DFT results

[HSE06] HfSiO4 (I41/amd), W on Hf's site (remark: spin-orbit coupling matters here, and is left out; less sure for a partly filled d or f shell; the host's gap may be too narrow): E(−/4−) - E_VBM = 6.56 eV, E_CBM - E(−/4−) = 0.68 eV
[HSE06] wurtzite BeO (P63mc), W on Be's site (remark: spin-orbit coupling matters here, and is left out; less sure for a partly filled d or f shell; the host's gap may be too narrow): E(2−/3−) - E_VBM = 8.35 eV, E_CBM - E(2−/3−) = 1.22 eV, E(3−/4−) - E_VBM = 8.66 eV, E_CBM - E(3−/4−) = 0.90 eV
[r2SCAN] monoclinic ZrO2 (P21/c), C on O's site, on the O site with 4 Zr neighbours at a mean 2.21 Å, net spin 1 μB at charge -1 and 0 μB at charge -2 (remark: one charge is never the lowest (negative U); this method missed its lab check): E(−/2−) - E_VBM = 2.10 eV, E_CBM - E(−/2−) = 2.05 eV
[r²SCAN+rVV10 with HSE06 band edges + a hydrogenic model with r²SCAN's band mass] wurtzite CdS (P6₃mc, hexagonal), Sc_Cd (remark: less sure for a partly filled d or f shell; this method missed its lab check): E(+/0) - E_VBM = 2.20 eV, E_CBM - E(+/0) = 0.03 eV
[DD-RSH-CAM] YAl₃N₄ (Cm, monoclinic), Er_Y, chemically ordered alloy (remark: 4f levels left out): E(+/0) - E_VBM = 1.13 eV, E_CBM - E(+/0) = 3.13 eV
[HSE06] C (Fd3̄m, cubic), Co_C, total magnetic moment 0 μB for q = +1 and 1 μB for q = 0: E(+/0) - E_VBM = 1.87 eV, E_CBM - E(+/0) = 3.42 eV
[r²SCAN+rVV10 + spin-orbit coupling] Pt adatom on a freestanding 1T-phase ZrSe₂ monolayer (remark: such values missed their lab check): E(0/−) - E_VBM = 0.74 eV, E_CBM - E(0/−) = -0.05 eV, (0/-1) transition level referenced to vacuum = -5.09 eV
[r2SCAN] 4H-SiC, Si_C–Oᵢ pair, k configuration on the C sublattice, M(q = +3) = 1 μ_B, M(q = +2) = 0 μ_B (remark: one charge is never the lowest (negative U); one charge would lose its carrier to a band; this method missed its lab check): E(3+/2+) - E_VBM = -0.15 eV, E_CBM - E(3+/2+) = 2.76 eV
[DD-r²SCAN] GaAs, Ga_As–N_As pair, lowest-energy configuration for each charge state: E(−/2−) - E_VBM = 0.81 eV, d(E_T − E_V)/dp, -1/-2 level = 13 meV/GPa, ∂(E_CBM − ε(-1/-2))/∂P = 101 meV/GPa
[DD-RSH-CAM] ordered Hf₀.₅Zr₀.₅O₂ (Cmmm, orthorhombic), Re_Zr (remark: spin-orbit coupling matters here, and is left out; less sure for a partly filled d or f shell; a charge may not be stable; the carriers may be the host's own): E(2−/3−) - E_VBM = 6.33 eV, E_CBM - E(2−/3−) = 0.19 eV
[r2SCAN] HfO₂ (Pca2₁, orthorhombic), N_O–N_O pair, lowest-energy configuration for each charge state (remark: the spin is unsure; not checked against measurements): E(2+/+) - E_VBM = 1.46 eV, d(E_T − E_V)/dp, +2/+1 level = -10 meV/GPa, ∂(E_CBM − ε(+2/+1))/∂P = 21 meV/GPa
[HSE06] MgO, B_Mg–Na_Mg pair, lowest-energy configuration for each charge state (remark: not checked against measurements): E(0/−) - E_VBM = 6.33 eV, d(E_T − E_V)/dp, 0/-1 level = 4 meV/GPa, ∂(E_CBM − ε(0/-1))/∂P = 61 meV/GPa
[HISS] diamond cubic Si (Fd-3m), In on Si's site next to S on Si's site, net spin 0 μB at charge +1 and 1 μB at charge 0 (remark: this method missed its lab check): E(+/0) - E_VBM = 1.24 eV, E_CBM - E(+/0) = 0.18 eV
[HSE06 + a hydrogenic model with r²SCAN's band mass] clausthalite (PbSe), P_Se (remark: spin-orbit coupling matters here, and is left out; this method missed its lab check): E(0/−) - E_VBM = 0.00 eV, E_CBM - E(0/−) = 0.72 eV
[DD-RSH-CAM] ferroelectric LiNbO3 (R3c), Ba on Li's site (remark: this method missed its lab check): E(+/0) - E_VBM = 5.21 eV, E_CBM - E(+/0) = 0.99 eV
[DD-RSH-CAM] ordered In₀.₂₅Al₀.₇₅P (P4̄3m, cubic), Zr_Al, chemically ordered alloy (remark: less sure for a partly filled d or f shell; this method missed its lab check): E(+/0) - E_VBM = 1.71 eV, E_CBM - E(+/0) = 0.84 eV